Simulation summary

formula; space group; functional; result
bismuth phosphate (BiPO4); No. 31; r²SCAN shifted to the HSE06 gap; "refractive index at long wavelengths 1.96; electronic permittivity 3.85; refractive index at 589 nm 2.01; birefringence at long wavelengths 0.010; birefringence at 589 nm 0.006; Abbe number 30"
barium thorium plutonium sulfide Ba2ThPuS6; No. 14; r²SCAN+rVV10 shifted to the HSE06 gap; "refractive index at long wavelengths 2.39; electronic permittivity 5.72; refractive index at 589 nm 2.70; birefringence at long wavelengths 0.052; birefringence at 589 nm 0.143; onset of direct absorption at 1 per μm 2.12 eV"